Calculated properties

At the r²SCAN+rVV10 level, the reaction Ti-O + NH3 → Ti-NH2 + H-O of one molecule with one Ti-O bond in TiSi₂O₆ with an amorphous structure (at one 1.79 Å bond picked as typical, with the attacked Ti bonded to 5 O, and the leaving O to 2 Ti at an angle of 120° to the bond) (remark: a learned potential made the glass; other bonds change too; the attacked bond doesn't fully break) shows a zero-point vibrational energy correction to the reaction energy (isolated molecule and bare glass as reactants) of 0.12 eV. According to r²SCAN, a Ga atom (with a share of the trapped electrons; neighbours O at 1.85, 1.89 and 1.95 Å; nearest metal In at 2.53 Å; 4.82 Å from the defect) at interstitial H (charge -1; as a hydroxyl; nearest metals Ga at 2.2 Å, Ga at 2.4 Å, In at 2.7 Å, In at 3.0 Å and Ga at 3.2 Å) in amorphous In-Ga oxide (In:Ga = 1:5) (remark: a learned potential made the glass; metals trap two of the electrons, and in HSE06 such forms are almost never as stable as charge +1; includes a lasting rearrangement of the glass) has a number of s electrons gained within the atom's sphere on introducing the defect of 0.12. According to HSE06, substitutional carbon on the nitrogen site next to substitutional gallium on the aluminum site (C(N)–Ga(Al)) in w-aluminum nitride (charge 0, spin 1/2, about C1 symmetry) has a total spin-up minus spin-down population of the Al atoms of 0.14 electrons, a total spin-up minus spin-down population of the C atoms of 0.62 electrons, a total spin-up minus spin-down population of the Ga atoms of 0.00 electrons and a total spin-up minus spin-down population of the N atoms of 0.25 electrons. At the r²SCAN+rVV10 level, the reaction O-Pd(acac)* + HCOOH → O-Pd(O2CH)* + Hacac (co-reactant's ligand exchange; following O-H* + Pd(acac)2 → O-Pd(acac)* + Hacac; the grafted Pd is bonded to one O and one OH of the surface) on α-cristobalite SiO₂(101) with a single-silanol density of 4.9 nm⁻² (1.63 nm² cell) (remark: this method missed its lab check on barriers) shows a transition-state energy above the adsorbed reactants of 1.33 eV, a TS energy relative to isolated reactants of 0.39 eV and an activation barrier for the reverse reaction, starting from the adsorbed products of 0.00 eV. According to HSE06-D3(BJ)//r²SCAN+rVV10, the etch step (*N)SiF3 + HF(g) + H2O(g) → *NH + H2O(g) + SiF4(g) (HF breaking the last Si-N back bond, with H2O as the proton's relay; once the site has reacted with 2 HF) on amorphous Si₃N₄ surface terminated with 4.3 NH₂ and 4.3 NH per nm² (at the Si that starts bonded to F at 1.58, F at 1.58, F at 1.58 and N at 1.67 Å, whose 1.67 Å bond breaks, 1.16 nm² cell) (remark: not checked against measurements; its edge-sharing tetrahedra may be unusually reactive; one patch of a glass that a learned potential made; one site of one small amorphous model; the surface is metastable, as it has a lower form) has an E_rxn (non-interacting products minus non-interacting reactants) of 0.03 eV, an energy of reaction from infinitely separated reactants to surface-bound products prior to desorption of -0.79 eV and a total desorption energy of the two gaseous products of 0.83 eV. At the PBE0-D3(BJ)//ωB97X-D3(BJ) level, the gas-phase ligand exchange InF3 + SiH(CH3)3 → InHF2 + SiF(CH3)3 (remark: not checked against measurements) shows a H(TS) − H(separated reactants) at 298 K on the singlet (S = 0) surface of -31.0 kJ/mol. According to RPBE//r²SCAN+rVV10, the ligand transfer F* + In(CH3)3 → CH3* + InF(CH3)2, which hands CH3 to a top Mg atom (originally bonded to 5 F) on MgF₂(110) (1.58 nm² cell) (remark: not checked against measurements; the ligand ends on another atom) has an energy of the separated products relative to the separated reactants of 1.68 eV. At the HSE06 on r²SCAN+rVV10 geometries level, 2H-WSe2 (P63/mmc) with Br on 6.25% of the Se sites (2.0×10²¹ cm⁻³) (bulk layered crystal, periodic array of neutral dopants, at the undoped r2SCAN+rVV10 lattice, no spin-orbit coupling) (remark: not checked against measurements) shows a shift upon doping of the 4th-lowest conduction-band-edge sublevel of 0.193 eV and a weight in the spectral function of the fourth-lowest split conduction-band-edge level of 8 %.